Q: What does r2SCAN+rVV10 give for the (100) surface of YbRu2Si2 (space group I4/mmm) (8.3 Å film)?
A: The vacuum work function is 4.4 eV.

Task: estimate the GGA-PBEsol result for a (0001)-oriented surface of intermetallic Ti4Al3 (space group #176) (11.2 Å film).
Answer: vacuum work function 4.4 eV

Task: estimate the BEEF-vdW result for the (110) surface of W5Ir4Ni (space group P4/mmm) (7.7 Å film).
Answer: vacuum work function 4.9 eV

Q: What does GGA-PBEsol give for a (110)-oriented surface of barium iridium oxide (Ba2Ir3O8) (space group #12) (16.7 Å film)?
A: The vacuum work function is 3.5 eV.

Task: estimate the PBEsol+SOC result for a (001)-oriented surface of manganese cobalt germanide (MnCo4Ge6) (space group #121) (4.3 Å film).
Answer: vacuum work function 4.9 eV

Task: estimate the rev-vdW-DF2 result for a (100)-oriented surface of intermetallic CaAu2GaAl (space group #129) (6.5 Å film).
Answer: vacuum work function 4.1 eV

Task: estimate the GGA-PBEsol result for a (001)-oriented surface of zirconium tantalum germanide (Zr2TaGe6) (space group #21) (6.9 Å film).
Answer: vacuum work function 3.8 eV

Q: What does HSE12s give for a (110) film of Pd2AuBi (about 9 Å thick, with Ag for the outermost Au)?
A: The vacuum work function is 4.5 eV.

Task: estimate the optB86b-vdW result for the (110) surface of NbCo4Al5 (space group P4/mmm) (8.0 Å film).
Answer: vacuum work function 4.8 eV

Q: What does r²SCAN give for the (110) surface of SrLa2Ag (space group P4mm) (5.3 Å film)?
A: The vacuum work function is 2.5 eV.

Task: estimate the GGA-PBEsol result for the (101) surface of Ru2Al3 (space group I4/mmm) (12.0 Å film).
Answer: vacuum work function 4.1 eV

Q: What does LDA give for a (101)-oriented surface of intermetallic LaTi2Ga4 (space group #139) (12.7 Å film)?
A: The vacuum work function is 4.5 eV.

Task: estimate the HSE result for a slab cut parallel to the (010) plane of lithium iron lead oxide (LiFePb2O6) (about 8 Å thick (on the ordered crystal's own axes), with Zr for the outermost Pb) (remark: doubtful: the run may have ended in a false, metastable or unconverged electronic or spin state).
Answer: vacuum work function 5.3 eV

Task: estimate the r²SCAN result for a (11-20)-oriented surface of Au2SbTe (space group #166) (6.1 Å film).
Answer: vacuum work function 4.5 eV

Task: estimate the SG4 result for a (100)-oriented surface of intermetallic Au7CuAl2 (space group #139) (8.3 Å film).
Answer: vacuum work function 4.7 eV

Task: estimate the r²SCAN result for a slab cut parallel to the (101) plane of intermetallic Zr3Fe2Au (about 9 Å thick (on the ordered crystal's own axes), with Mn for the outermost Fe) (remark: doubtful).
Answer: vacuum work function 3.7 eV